Relaxed structures from a DFT study of interstitial H near the interface of SiO2 on the polar faces of GaN

They can include metastable forms and reference structures, such as a clean host or a free molecule. Learned potentials proposed many of the starting structures, and made any amorphous part.

A periodic cell (Ga79H7N75O73Si33, charge +1), relaxed in r2SCAN:
267
Lattice="11.4786 0 0 -0.4415 11.4701 0 0.483 -0.349 25.1699" pbc="T T T"
N 2.314 8.869 0.432
N 8.47 7.221 0.51
N 4.609 11.14 0.601
N 9.397 4.202 0.702
N 6.263 4.903 0.742
N 3.237 5.755 0.716
N 0.13 6.5 0.721
N 5.423 8.037 0.684
N 1.904 0.484 0.848
N 10.724 9.585 0.827
N 7.736 10.379 0.847
N 10.331 1.208 0.907
N 7.215 1.947 0.895
N 1.026 3.489 0.851
N 4.129 2.744 0.966
Ga 10.267 7.757 1.248
Ga 4.086 9.373 1.208
Ga 3.735 0.905 1.345
Ga 8.029 5.451 1.263
Ga 1.895 7.085 1.257
Ga 7.212 8.572 1.319
Ga 1.045 10.111 1.313
Ga 6.773 0.137 1.382
Ga 8.996 2.451 1.435
Ga 2.78 4.018 1.432
Ga 11.138 4.759 1.362
Ga 5.014 6.226 1.363
Ga 0.579 1.724 1.499
Ga 5.9 3.208 1.52
Ga 9.47 10.911 1.494
N 1.92 7.069 3.244
N 10.272 7.798 3.245
N 4.114 9.339 3.215
N 6.778 0.142 3.348
N 3.701 0.91 3.333
N 11.168 4.742 3.326
N 8.084 5.514 3.258
N 5.012 6.277 3.309
N 7.214 8.557 3.278
N 1.043 10.092 3.282
N 0.605 1.698 3.424
N 8.978 2.455 3.393
N 5.897 3.21 3.438
N 2.79 3.998 3.37
N 9.441 10.867 3.422
Ga 3.241 5.796 3.933
Ga 0.144 6.545 3.892
Ga 8.529 7.279 3.93
Ga 5.437 8.071 3.911
Ga 2.373 8.837 3.918
Ga 10.764 9.561 3.943
Ga 4.57 11.098 3.95
Ga 1.935 0.398 3.96
Ga 10.312 1.19 4.026
Ga 7.219 1.92 4.009
Ga 4.112 2.7 3.988
Ga 1.024 3.494 3.994
Ga 9.396 4.257 3.962
Ga 6.341 5.018 3.973
Ga 7.661 10.335 3.967
N 1.926 0.4 5.926
N 4.12 2.711 5.944
N 1.031 3.479 5.937
N 9.399 4.253 5.923
N 6.339 5.019 5.928
N 3.263 5.789 5.884
N 0.159 6.544 5.872
N 8.536 7.289 5.901
N 5.46 8.069 5.891
N 2.384 8.846 5.888
N 10.777 9.576 5.907
N 7.673 10.339 5.933
N 4.582 11.105 5.921
N 10.322 1.179 5.984
N 7.217 1.932 5.955
Ga 3.693 0.912 6.532
Ga 5.9 3.233 6.548
Ga 2.798 4.018 6.524
Ga 11.175 4.758 6.51
Ga 1.939 7.058 6.494
Ga 10.3 7.806 6.525
Ga 6.792 0.144 6.561
Ga 0.625 1.689 6.566
Ga 8.979 2.462 6.555
Ga 8.087 5.523 6.591
Ga 5.02 6.291 6.557
Ga 7.221 8.56 6.561
Ga 4.147 9.326 6.561
Ga 1.051 10.092 6.558
Ga 9.448 10.838 6.552
N 1.967 7.064 8.432
N 6.81 0.15 8.526
N 3.697 0.92 8.488
N 8.98 2.447 8.506
N 5.9 3.239 8.504
N 2.786 4.038 8.466
N 11.17 4.746 8.459
N 5.037 6.289 8.527
N 10.296 7.812 8.487
N 7.239 8.565 8.535
N 4.169 9.326 8.546
N 1.06 10.097 8.55
N 9.474 10.829 8.524
N 0.648 1.688 8.561
N 8.078 5.513 8.569
Ga 4.102 2.746 9.043
Ga 0.196 6.545 8.993
Ga 10.314 1.171 9.066
Ga 7.206 1.954 9.141
Ga 1.041 3.529 9.103
Ga 9.418 4.227 9.136
Ga 2.385 8.806 9.14
Ga 4.591 11.144 9.108
Ga 1.979 0.393 9.174
Ga 6.303 4.999 9.235
Ga 3.265 5.798 9.158
Ga 8.551 7.293 9.196
Ga 5.503 8.038 9.2
Ga 10.789 9.547 9.19
Ga 7.702 10.344 9.163
N 4.04 2.78 10.927
N 0.259 6.546 10.864
N 10.35 1.162 11.019
N 7.183 1.958 11.104
N 0.991 3.536 11.117
N 9.411 4.19 11.089
N 3.277 5.804 11.083
N 2.43 8.82 11.113
N 7.768 10.369 11.121
N 4.58 11.172 11.082
N 8.55 7.276 11.186
N 5.531 8.064 11.23
N 10.837 9.489 11.232
N 2.001 0.418 11.282
N 6.25 4.973 11.258
Ga 0.624 1.716 11.415
Ga 4.194 9.367 11.479
Ga 11.148 4.874 11.599
Ga 6.832 0.161 11.719
Ga 3.82 1.071 11.739
Ga 8.976 2.409 11.7
Ga 5.768 3.136 11.719
Ga 10.386 7.602 11.672
Ga 9.552 10.851 11.659
Ga 2.8 4.045 11.765
Ga 8.055 5.451 11.763
Ga 1.935 7.01 11.781
Ga 7.303 8.616 11.903
Ga 1.141 10.033 11.882
Ga 4.947 6.294 11.969
O 10.657 6.026 13.074
O 4.886 2.023 13.186
H 2.759 3.949 13.286
H 1.681 6.936 13.28
O 8.919 1.785 13.412
O 6.107 11.189 13.422
O 10.702 -0.124 13.49
O 8.196 5.271 13.549
O 7.436 8.921 13.707
O 1.218 9.792 13.7
O 4.727 6.433 13.786
H 10.864 10.715 13.938
Si 9.614 5.543 14.246
Si 9.613 0.812 14.454
Si 6.92 10.267 14.459
Si 4.924 2.397 14.796
O 6.028 3.605 14.852
O 10.118 4.175 14.93
O 3.019 8.081 14.907
Si 2.231 9.495 14.943
O 3.371 10.664 14.917
O 8.209 11.134 15.025
Si 3.835 6.683 15.116
O 3.472 2.892 15.304
O 2.749 5.46 15.295
O 9.611 6.776 15.295
O 10.508 1.613 15.519
O 5.378 1.14 15.697
O 0.942 3.425 15.686
O 5.862 10.083 15.679
Si 2.448 3.992 15.921
Si 10.849 3.161 15.952
O 7.315 5.832 15.996
Si 4.578 11.041 15.955
Si 6.723 4.308 16.146
O 1.404 9.599 16.306
Si 8.473 6.915 16.429
O 4.687 6.79 16.531
O 8.127 8.493 16.633
O 7.85 3.288 16.69
O 10.39 9.906 16.842
O 5.55 4.443 17.259
O 10.286 3.331 17.475
O 2.585 4.086 17.503
Si 0.376 9.613 17.53
Si 8.915 9.64 17.488
O 4.078 10.817 17.469
O 7.958 10.925 17.692
Si 5.193 5.927 17.839
O 9.051 6.444 17.862
Si 8.748 3.183 18.049
O 0.425 8.177 18.289
O 0.794 10.813 18.549
O 6.534 6.414 18.661
O 8.492 1.789 18.804
Si 2.671 4.851 18.91
O 3.998 5.792 18.911
Si 4.756 -0.163 19.001
Si 7.893 0.298 18.995
O 9.305 9.199 19.002
O 6.3 0.285 19.12
O 8.279 4.342 19.087
O 1.38 5.799 19.141
Si 8.064 5.954 19.058
O 3.877 1.177 19.252
Si 0.917 7.293 19.565
O 2.789 3.653 19.967
O 3.918 10.065 19.985
Si 1.095 -0.147 20.096
O 2.207 8.023 20.205
O 1.574 1.379 20.348
Si 3.045 2.099 20.305
O 8.034 11.058 20.336
O 8.532 6.609 20.449
Si 9.335 10.103 20.362
O 10.586 11.116 20.5
O 11.166 7.129 20.625
Si 2.788 9.355 20.921
O 1.565 10.407 21.059
Si 9.709 7.356 21.282
O 9.399 8.939 21.465
O 3.937 2.195 21.649
O 5.345 0.051 22.318
O 3.218 8.913 22.429
Si 4.83 1.493 22.785
O 9.639 6.751 22.806
O 5.719 8.977 23.401
O 6.053 2.253 23.544
O 4.93 4.486 23.501
O 11.07 4.605 23.536
O 1.112 7.664 23.518
O 9.79 2.237 23.621
O 8.375 4.425 23.637
O 2.335 5.054 23.562
O 1.132 1.199 23.729
O 6.972 6.572 23.652
O 7.802 -0.237 23.798
O 4.278 6.927 23.8
O 8.317 8.643 23.843
Si 2.295 8.707 23.768
Ga 5.612 10.722 23.763
O 9.926 10.656 23.822
O 3.71 1.059 23.947
Ga 0.77 5.91 23.925
Si 8.527 7.055 23.94
O 1.673 10.215 23.871
Si 9.804 3.778 24.044
Ga 6.613 4.014 23.955
Ga 10.868 0.9 24.098
Si 3.786 5.396 24.087
Si 5.739 7.576 24.081
Si 8.458 10.18 24.243
Si 2.329 0.295 24.256
H 7.675 1.566 25.039
H 1.517 3.088 24.997
H 11.151 9.357 24.98
H 4.69 2.417 25.12

A periodic cell (Ga79H7N75O73Si33, charge -1), relaxed in r2SCAN:
267
Lattice="11.4786 0 0 -0.4415 11.4701 0 0.483 -0.349 25.1699" pbc="T T T"
N 2.289 8.861 0.438
N 8.436 7.216 0.515
N 4.579 11.12 0.609
N 9.36 4.192 0.699
N 6.228 4.886 0.744
N 3.203 5.74 0.718
N 0.098 6.492 0.71
N 5.39 8.017 0.697
N 1.871 0.468 0.844
N 0.991 3.477 0.848
N 10.692 9.572 0.826
N 7.704 10.361 0.843
N 10.297 1.197 0.909
N 7.179 1.933 0.899
N 4.091 2.729 0.962
Ga 4.054 9.356 1.228
Ga 7.992 5.441 1.27
Ga 1.86 7.072 1.264
Ga 10.234 7.744 1.257
Ga 7.177 8.558 1.336
Ga 1.012 10.097 1.32
Ga 6.742 0.121 1.391
Ga 3.7 0.889 1.352
Ga 8.959 2.441 1.44
Ga 2.744 4.002 1.439
Ga 11.103 4.75 1.359
Ga 4.978 6.207 1.378
Ga 0.548 1.71 1.502
Ga 5.86 3.192 1.529
Ga 9.436 10.896 1.498
N 1.879 7.052 3.247
N 10.231 7.782 3.244
N 4.073 9.324 3.224
N 6.734 0.126 3.348
N 3.66 0.895 3.331
N 11.127 4.729 3.316
N 8.038 5.502 3.257
N 4.967 6.261 3.316
N 7.17 8.543 3.284
N 1.003 10.076 3.28
N 0.566 1.682 3.42
N 8.932 2.444 3.39
N 5.848 3.196 3.44
N 2.748 3.982 3.369
N 9.398 10.851 3.419
Ga 0.101 6.528 3.907
Ga 8.487 7.267 3.943
Ga 5.394 8.054 3.932
Ga 2.329 8.821 3.936
Ga 1.895 0.381 3.973
Ga 10.27 1.176 4.029
Ga 7.171 1.905 4.018
Ga 4.064 2.683 4.011
Ga 0.981 3.48 4.001
Ga 9.356 4.247 3.967
Ga 6.296 5.002 3.989
Ga 3.197 5.775 3.954
Ga 10.724 9.546 3.952
Ga 7.615 10.321 3.982
Ga 4.525 11.085 3.968
N 1.881 0.381 5.923
N 0.981 3.463 5.928
N 9.353 4.248 5.914
N 6.286 5.004 5.932
N 3.213 5.763 5.896
N 0.11 6.524 5.874
N 8.485 7.28 5.902
N 5.407 8.052 5.897
N 2.335 8.83 5.892
N 10.732 9.559 5.9
N 7.615 10.325 5.933
N 4.529 11.091 5.926
N 10.27 1.165 5.97
N 7.155 1.915 5.95
N 4.06 2.691 5.957
Ga 8.922 2.453 6.545
Ga 11.132 4.733 6.538
Ga 1.891 7.039 6.51
Ga 10.253 7.792 6.542
Ga 6.734 0.129 6.588
Ga 3.638 0.889 6.575
Ga 0.58 1.672 6.575
Ga 5.84 3.217 6.568
Ga 2.734 3.995 6.567
Ga 8.036 5.511 6.601
Ga 4.967 6.276 6.587
Ga 7.167 8.547 6.586
Ga 4.096 9.313 6.585
Ga 1.001 10.08 6.587
Ga 9.397 10.82 6.552
N 1.917 7.041 8.43
N 6.741 0.135 8.541
N 3.635 0.89 8.522
N 0.595 1.662 8.524
N 8.905 2.452 8.466
N 5.829 3.227 8.509
N 2.705 4.005 8.502
N 11.128 4.712 8.475
N 4.975 6.278 8.544
N 10.245 7.795 8.487
N 7.175 8.553 8.546
N 4.115 9.313 8.546
N 9.417 10.808 8.493
N 8.017 5.508 8.559
N 1.005 10.085 8.556
Ga 10.255 1.17 9.02
Ga 0.148 6.522 9.006
Ga 7.149 1.947 9.148
Ga 4.035 2.721 9.081
Ga 9.359 4.219 9.135
Ga 1.897 0.389 9.248
Ga 0.962 3.454 9.198
Ga 3.201 5.771 9.193
Ga 8.495 7.284 9.211
Ga 5.434 8.034 9.246
Ga 2.331 8.787 9.162
Ga 10.732 9.54 9.212
Ga 7.658 10.338 9.178
Ga 4.527 11.113 9.174
Ga 6.246 4.984 9.254
N 10.22 1.185 10.89
N 0.214 6.527 10.864
N 3.974 2.751 10.959
N 7.114 1.959 11.091
N 9.345 4.207 11.066
N 3.219 5.762 11.105
N 2.363 8.781 11.089
N 7.726 10.367 11.118
N 0.887 3.426 11.21
N 8.495 7.272 11.184
N 10.764 9.49 11.23
N 4.521 11.129 11.161
N 1.923 0.402 11.283
N 6.203 4.953 11.254
N 5.465 8.059 11.257
Ga 11.099 4.846 11.602
Ga 4.086 9.322 11.622
Ga 6.789 0.158 11.717
Ga 0.426 1.565 11.727
Ga 8.915 2.417 11.674
Ga 5.704 3.12 11.744
Ga 10.342 7.599 11.678
Ga 9.528 10.912 11.675
Ga 3.737 1.043 11.779
Ga 2.705 4.003 11.802
Ga 8.003 5.449 11.768
Ga 1.885 7 11.824
Ga 7.255 8.622 11.904
Ga 1.072 10.025 11.93
Ga 4.901 6.265 11.99
O 10.615 6.038 13.042
O 11.032 0.376 13.162
O 4.86 2.049 13.216
H 2.698 3.932 13.324
H 1.667 6.794 13.312
O 9.007 2.021 13.439
O 6.768 -0.05 13.476
O 8.17 5.303 13.556
O 1.392 9.541 13.597
O 7.414 8.982 13.686
O 4.829 6.329 13.803
Si 9.904 0.957 14.25
Si 9.594 5.582 14.234
Si 7.153 10.414 14.417
O 3.241 8.217 14.683
O 8.622 11.115 14.718
Si 4.944 2.454 14.82
O 6.076 3.643 14.837
O 3.731 10.581 14.798
O 10.115 4.257 14.966
Si 2.262 9.715 14.994
Si 3.904 6.821 15.066
O 9.63 6.844 15.245
O 3.517 3.016 15.32
O 2.801 5.603 15.319
H 1.569 11.031 15.386
O 10.641 1.71 15.472
O 0.981 3.598 15.663
O 5.395 1.234 15.762
O 6.228 10.353 15.751
Si 10.911 3.244 15.935
Si 2.495 4.134 15.902
Si 4.776 11.081 15.909
O 7.36 5.896 15.99
Si 6.763 4.367 16.117
Si 8.526 6.975 16.404
O 1.691 8.978 16.402
O 4.77 6.898 16.508
O 8.236 8.561 16.615
O 7.888 3.358 16.688
O 10.639 9.754 16.863
O 5.594 4.521 17.233
O 4.236 10.759 17.415
O 10.34 3.376 17.467
O 2.604 4.182 17.493
Si 0.626 9.383 17.51
Si 9.137 9.634 17.453
O 8.325 11.027 17.635
Si 5.261 6.021 17.793
O 9.115 6.48 17.83
Si 8.801 3.239 18.026
O 0.455 8.065 18.466
O 1.1 10.639 18.468
O 6.606 6.478 18.646
O 8.527 1.85 18.794
Si 8.102 0.298 18.931
Si 2.807 4.864 18.917
O 4.079 5.873 18.888
Si 4.51 11.194 18.947
O 6.52 0.095 19.042
Si 8.132 6.005 19.031
O 9.362 9.141 18.988
O 8.345 4.394 19.083
O 4.146 1.099 19.272
O 1.507 5.722 19.35
Si 1.015 7.218 19.711
Si 1.308 -0.203 19.946
O 3.068 3.607 19.881
O 4.086 9.969 19.964
O 1.731 1.357 20.11
Si 3.216 2.043 20.208
O 2.29 8.005 20.323
Si 9.503 10.079 20.305
O 8.259 11.109 20.3
O 8.612 6.647 20.433
O 10.802 11.036 20.351
O 11.27 7.025 20.782
Si 2.927 9.358 20.939
O 1.774 10.488 21.038
Si 9.782 7.348 21.309
O 9.554 8.951 21.457
O 3.937 2.137 21.654
O 5.353 0.011 22.327
O 3.276 8.955 22.491
Si 4.822 1.448 22.79
O 9.628 6.742 22.833
O 5.738 8.953 23.421
O 4.902 4.461 23.508
O 11.045 4.59 23.541
O 1.132 7.646 23.502
O 6.029 2.223 23.562
O 9.772 2.226 23.617
O 8.341 4.394 23.627
O 2.311 5.036 23.563
O 1.113 1.195 23.73
O 6.959 6.56 23.667
O 7.777 -0.24 23.809
O 4.264 6.904 23.802
O 8.316 8.645 23.815
Si 2.291 8.708 23.773
Ga 5.591 10.693 23.788
O 9.904 10.656 23.826
O 3.697 1.009 23.946
Ga 0.746 5.902 23.913
Si 8.509 7.06 23.946
O 1.615 10.196 23.869
Si 9.774 3.766 24.043
Ga 6.585 3.987 23.963
Ga 10.85 0.895 24.105
Si 3.761 5.377 24.091
Si 5.72 7.553 24.098
Si 8.435 10.175 24.241
Si 2.299 0.273 24.251
H 7.633 1.549 25.042
H 1.485 3.073 24.994
H 11.122 9.344 24.979
H 4.652 2.4 25.116

A periodic cell (Ga79H7N75O73Si33, charge -1), relaxed in r2SCAN:
267
Lattice="11.4786 0 0 -0.4415 11.4701 0 0.483 -0.349 25.1699" pbc="T T T"
N 2.3 8.837 0.418
N 8.456 7.188 0.488
N 4.589 11.102 0.593
N 9.378 4.169 0.68
N 6.246 4.865 0.73
N 3.22 5.718 0.7
N 0.116 6.466 0.698
N 5.406 7.994 0.671
N 1.883 0.449 0.828
N 1.006 3.454 0.833
N 10.705 9.549 0.809
N 7.714 10.342 0.83
N 10.309 1.177 0.891
N 7.193 1.911 0.885
N 4.105 2.708 0.954
Ga 10.25 7.72 1.242
Ga 4.068 9.333 1.208
Ga 3.711 0.869 1.345
Ga 8.012 5.418 1.256
Ga 1.878 7.048 1.254
Ga 7.194 8.533 1.312
Ga 1.025 10.076 1.306
Ga 6.753 0.1 1.383
Ga 8.972 2.419 1.428
Ga 2.757 3.98 1.429
Ga 11.118 4.724 1.353
Ga 4.994 6.185 1.361
Ga 0.559 1.689 1.49
Ga 5.875 3.17 1.517
Ga 9.45 10.875 1.481
N 8.053 5.467 3.241
N 1.893 7.022 3.232
N 10.245 7.75 3.224
N 4.085 9.295 3.201
N 6.744 0.099 3.336
N 3.67 0.868 3.318
N 11.139 4.696 3.306
N 4.98 6.229 3.298
N 7.183 8.511 3.261
N 1.016 10.049 3.264
N 0.575 1.654 3.404
N 8.946 2.414 3.374
N 5.862 3.167 3.428
N 2.758 3.953 3.358
N 9.411 10.822 3.4
Ga 3.209 5.744 3.943
Ga 0.114 6.495 3.894
Ga 8.501 7.232 3.922
Ga 5.405 8.024 3.91
Ga 2.342 8.791 3.919
Ga 10.735 9.516 3.936
Ga 1.903 0.356 3.961
Ga 10.282 1.146 4.019
Ga 7.188 1.879 4.01
Ga 4.077 2.655 4
Ga 0.992 3.447 3.997
Ga 9.368 4.212 3.965
Ga 6.31 4.972 3.978
Ga 7.629 10.29 3.963
Ga 4.534 11.055 3.952
N 1.884 0.355 5.907
N 7.175 1.886 5.94
N 4.072 2.658 5.945
N 0.989 3.421 5.923
N 9.364 4.201 5.912
N 6.299 4.968 5.92
N 3.222 5.724 5.885
N 0.122 6.481 5.858
N 8.499 7.232 5.875
N 5.413 8.012 5.874
N 2.347 8.792 5.873
N 10.741 9.52 5.882
N 7.625 10.286 5.911
N 4.532 11.056 5.907
N 10.279 1.127 5.954
Ga 11.141 4.691 6.533
Ga 1.899 7.002 6.496
Ga 10.262 7.749 6.52
Ga 7.179 8.5 6.547
Ga 9.409 10.787 6.543
Ga 6.742 0.097 6.556
Ga 3.64 0.858 6.56
Ga 0.576 1.633 6.587
Ga 8.944 2.405 6.564
Ga 5.854 3.182 6.56
Ga 2.74 3.955 6.561
Ga 8.05 5.469 6.596
Ga 4.977 6.235 6.572
Ga 4.108 9.276 6.567
Ga 1.014 10.05 6.56
N 1.923 7.001 8.418
N 6.743 0.105 8.496
N 3.631 0.86 8.506
N 0.579 1.617 8.535
N 8.938 2.388 8.491
N 5.841 3.186 8.501
N 2.706 3.961 8.495
N 11.135 4.662 8.467
N 4.981 6.225 8.532
N 10.254 7.736 8.459
N 7.183 8.486 8.493
N 4.128 9.272 8.536
N 1.026 10.058 8.515
N 9.424 10.758 8.477
N 8.03 5.457 8.556
Ga 0.152 6.467 8.991
Ga 10.265 1.088 9.119
Ga 7.167 1.905 9.138
Ga 4.044 2.684 9.069
Ga 9.372 4.166 9.148
Ga 2.328 8.756 9.128
Ga 7.644 10.278 9.113
Ga 4.537 11.091 9.129
Ga 1.886 0.361 9.248
Ga 0.961 3.403 9.213
Ga 3.204 5.725 9.177
Ga 8.504 7.241 9.198
Ga 5.458 7.98 9.21
Ga 10.756 9.488 9.165
Ga 6.261 4.939 9.25
N 0.224 6.453 10.851
N 10.23 1.037 11.009
N 3.985 2.716 10.952
N 7.645 10.279 11.004
N 7.132 1.92 11.073
N 9.354 4.15 11.081
N 3.221 5.719 11.097
N 2.374 8.752 11.069
N 10.839 9.403 11.118
N 4.525 11.108 11.124
N 0.889 3.382 11.207
N 8.502 7.237 11.179
N 5.476 7.996 11.234
N 1.911 0.376 11.27
N 6.215 4.913 11.261
Ga 4.121 9.29 11.479
Ga 11.1 4.793 11.618
Ga 10.361 7.565 11.63
Ga 6.809 0.109 11.662
Ga 3.716 1 11.721
Ga 8.936 2.338 11.711
Ga 5.723 3.07 11.74
Ga 9.442 10.706 11.718
Ga 2.698 3.952 11.791
Ga 8.023 5.406 11.778
Ga 1.885 6.958 11.768
Ga 0.416 1.546 11.88
Ga 7.258 8.603 11.911
Ga 1.083 10.001 11.865
Ga 4.904 6.221 11.959
O 10.632 6.042 13.055
O 4.882 2.097 13.235
H 9.528 10.323 13.18
H 2.704 3.93 13.318
H 1.673 6.927 13.278
O 6.799 0.027 13.434
O 8.99 2.13 13.5
O 11.369 0.994 13.561
O 8.181 5.332 13.576
O 1.508 9.816 13.621
O 7.371 9.058 13.69
O 4.777 6.357 13.788
Si 9.595 5.653 14.258
Si 9.94 1.147 14.368
Si 7.191 10.522 14.402
O 9.033 -0.171 14.839
Si 4.948 2.498 14.827
O 6.048 3.709 14.913
O 3.17 8.12 14.86
Si 2.413 9.55 14.91
O 3.6 10.673 14.947
O 10.14 4.412 15.106
Si 3.907 6.704 15.104
O 9.573 6.959 15.228
O 3.491 2.985 15.342
O 2.769 5.545 15.335
O 6.185 10.386 15.696
O 5.404 1.278 15.773
O 10.372 1.858 15.77
O 0.949 3.568 15.803
Si 2.472 4.08 15.959
O 7.34 5.946 16.026
Si 4.784 11.145 15.964
Si 10.85 3.358 16.097
Si 6.773 4.407 16.184
O 1.563 9.623 16.278
Si 8.499 7.047 16.42
O 4.746 6.85 16.529
O 8.192 8.626 16.678
O 7.909 3.417 16.758
O 10.53 9.941 16.859
O 5.627 4.538 17.333
O 2.68 4.176 17.54
Si 0.525 9.633 17.488
Si 9.047 9.749 17.492
O 4.287 10.832 17.478
O 10.337 3.59 17.642
O 8.159 11.083 17.712
O 9.089 6.54 17.847
Si 5.253 6.034 17.855
Si 8.792 3.339 18.124
O 0.541 8.19 18.257
O 0.959 10.806 18.543
O 6.575 6.579 18.671
O 8.556 1.935 18.881
Si 2.776 4.927 18.942
O 4.064 5.916 18.943
Si 4.912 -0.143 19.006
Si 8.039 0.412 19.017
O 9.403 9.28 19.016
Si 8.096 6.094 19.055
O 6.448 0.318 19.17
O 8.262 4.483 19.159
O 1.469 5.841 19.232
O 4.019 1.195 19.254
Si 0.989 7.349 19.573
O 2.964 3.713 19.978
O 4.052 10.081 19.991
Si 1.237 -0.087 20.055
O 1.672 1.463 20.243
O 2.248 8.123 20.224
Si 3.161 2.141 20.266
O 8.567 6.763 20.44
Si 9.464 10.181 20.368
O 8.194 11.175 20.362
O 10.742 11.161 20.494
O 11.219 7.195 20.617
Si 2.892 9.428 20.932
O 1.738 10.555 21.074
Si 9.769 7.44 21.284
O 9.511 9.029 21.491
O 3.984 2.19 21.655
O 5.354 0.018 22.324
O 3.258 8.941 22.45
Si 4.839 1.458 22.792
O 9.664 6.773 22.788
O 5.729 8.941 23.396
O 4.925 4.452 23.488
O 11.055 4.587 23.516
O 2.329 5.014 23.543
O 1.143 7.623 23.476
O 6.054 2.216 23.565
O 9.785 2.216 23.591
O 8.366 4.402 23.611
O 6.974 6.545 23.632
O 1.118 1.17 23.709
O 7.787 -0.263 23.787
O 4.274 6.89 23.779
O 8.311 8.621 23.816
Si 2.3 8.687 23.757
O 9.911 10.637 23.819
Ga 5.599 10.681 23.774
O 3.695 1.018 23.927
Ga 0.768 5.88 23.91
Si 8.53 7.035 23.917
O 1.634 10.178 23.859
Si 9.793 3.754 24.027
Ga 6.608 3.984 23.955
Ga 10.854 0.878 24.091
Si 3.778 5.36 24.074
Si 5.734 7.538 24.071
Si 2.309 0.259 24.238
Si 8.443 10.154 24.232
H 7.643 1.528 25.029
H 1.501 3.052 24.98
H 11.134 9.322 24.962
H 4.668 2.382 25.109
